Formula  Space group  System  Theory  Remark  Result
rock-salt indium arsenide  Fm-3m, #225  S_As, 1 in 16  MS-PBEl  doubtful  density of states N(E) averaged over approximately EF ± 0.4 eV 0.504 states/eV per atom
ZrCu2In  -  (110) film, about 9 Å thick, with Co for the outermost Cu  DFT-PBEsol  -  average nearest-neighbor distance 2.567 Å; height difference Δz between the highest and lowest atoms 7.105 Å; shortest interatomic distance between a substituted site and the remainder of the film 2.425 Å